Computed values

Task: estimate the GGA-PBEsol result for V2CP MAX phase.
Answer: phonon contribution to the basal-plane electrical resistivity at room temperature 21.14 uOhm cm, c-axis electron-phonon resistivity at room temperature 15.53 uOhm cm, electron-phonon interaction constant lambda 0.341 and mean free path le of conduction electrons at room temperature 6.801 nm

Q: What does TM give for Zr3FeRh2 (#123)?
A: The near-Fermi-level density of states (DOS, window half-width ≈ 0.2 eV) is 0.828 states/eV per atom, the spin polarisation in the vicinity of the Fermi level is 18.52 % and the largest atomic spin magnetic moment is 1.293 Bohr magnetons.

Task: estimate the WC result for LaCo2GeP (I4mm).
Answer: magnetic moment per atom 0.28 μB/atom

Task: estimate the LDA result for In2Al2N3As (#35) (under 4.5 GPa).
Answer: average volume per atom 14.5 Å³ per atom

Task: estimate the HSE result for Mg3CdO4 (P3m1).
Answer: theoretical energy band gap 2.49 eV

Q: What does r²SCAN give for SnZrBr6 (#148)?
A: The effective mass of electrons is 0.57 m_0.

Q: What does r²SCAN give for ordered RuRh2In2.5Ga0.5 (#107) (+3% axial strain in the [110] direction)?
A: The average volume per atom is 16.1 Å³ per atom.

Q: What does HSE give for NiCo2SiGe (P-6m2) (remark: without LO-TO splitting)?
A: The maximum zone-center phonon frequency (no LO-TO splitting) is 469 cm-1.

Task: estimate the WC result for V6WSn (Pm-3).
Answer: near-Fermi-level density of states (DOS, window half-width ≈ 0.2 eV) 0.843 states/eV per atom

Task: estimate the r²SCAN result for CdZnSnSe4 (#82) (biaxially strained by +2% in the (001) plane).
Answer: average volume per atom 27.9 Å³ per atom

Q: What does r2SCAN+D3(BJ) give for ordered Mo0.5W0.5NbS2Se2 (#25) (remark: doubtful: the cell and its end members may not have kept one structure)?
A: The alloy formation enthalpy from the P-6m2 parent compounds MoNbS2Se2 and WNbS2Se2 is -1.154 meV per atom.

Q: What does r²SCAN give for SrAgO2 (C2/m) (remark: doubtful)?
A: The average ε∞ is 9.106 and the direction-averaged n(0) is 3.018.

Q: What does LDA+SOC give for CaO2 (#63)?
A: The average volume per atom is 13.1 Å³ per atom.

Q: What does r²SCAN give for Y2Cu2In (#71) (constrained to the Y2Ir2In lattice)?
A: The electron-phonon interaction constant lambda is 0.456 and the mean free path le of conduction electrons at room temperature is 4.305 nm.

Task: estimate the GGA-PBEsol result for Cu3AsTe4 (#121) (-2% axial strain in the [100] direction).
Answer: theoretical energy band gap 0.00 eV

Task: estimate the GFN1-xTB (tight binding) result for GeSi8C (#160) (biaxially strained by +1.5% in the (10-10) plane).
Answer: near-Fermi-level density of states (DOS, window half-width ≈ 0.2 eV) 0.045 states/eV per atom, strain energy Es 4.155 meV per atom and mean biaxial stress (tension positive) 2.510 GPa

Task: estimate the HSE result for In2GaAlSb4 (Amm2).
Answer: ρ_calc 5.279 g/cm³, average distance from each atom to its closest neighbor 2.718 Å, unit-cell edge length a 4.486 Å, cell length b 8.967 Å, unit-cell parameter c 12.72 Å and average distance from In to its 4 nearest neighbors 2.811 Å

Task: estimate the PET-OMAD-S (machine-learned potential) result for Li2HgSnSSe3 (#8).
Answer: lowest zone-center optical phonon frequency (negative if imaginary) 39.16 cm-1

Task: estimate the r²SCAN result for Hf2MnAu (#123) (constrained to the Hf2MoAu lattice).
Answer: average distance from each atom to its closest neighbor 2.864 Å and mean distance between the manganese site and the 8 closest atoms 2.827 Å

Task: estimate the r²SCAN result for Rb2NaRhBr6 (#164).
Answer: effective mass of electrons 1.11 m_0

Q: What does GGA-PBEsol give for Mg2VAs3 (Cmc21)?
A: The bulk modulus B is 46 GPa.

Q: What does HSEsol give for Mg2PtAuGa (#15)?
A: The average volume per atom is 17.8 Å³ per atom.

Task: estimate the r²SCAN result for SrPdAuSi2 (#119) (+2.4% axial strain in the [110] direction).
Answer: unit-cell edge length a 4.407 Å, unit-cell parameter c 9.921 Å, ρ_calc 7.714 g/cm³, average distance from each atom to its closest neighbor 2.646 Å, shortest Pd–neighbor distance in the first coordination shell 2.542 Å and maximum first-shell bond length around palladium 2.542 Å

Q: What does HSE give for V2Pd5Pt (#139) (remark: not the ground state)?
A: The average volume per atom is 14.8 Å³ per atom.